At the PBEsol on rescaled r2SCAN geometries level, a free-standing 0.63 nm diameter [111] nanowire of TiN [Fm-3m] (24 atoms per repeat, as Ti12N12, 300 K, current along the wire) (remark: not checked against measurements) shows a ballistic conductance of 1.40 G₀, an area-normalized ballistic conductance of 0.355 ×10¹⁵ S/m², an area-normalized ballistic conductance relative to bulk of 0.266, a conductivity ratio σ/σ_bulk assuming equal, constant relaxation times of 0.0739 and a ratio of majority-spin to total ballistic conductance of 38 %.